{"compound": "Ce2RuFeSi2", "space_group": "P-4m2", "method": "PBEsol", "net spin moment [Bohr magnetons per atom]": 0.09}